DFT-r2SCAN gives Pb at the Sb position (Pb_Sb) (5-fold site) in SrCu2Sb2 [#67] (1 in every 12 substituted) (remark: doubtful) a density of electronic states g(E) within roughly 0.4 eV on either side of the Fermi level of 0.290 states/eV per atom.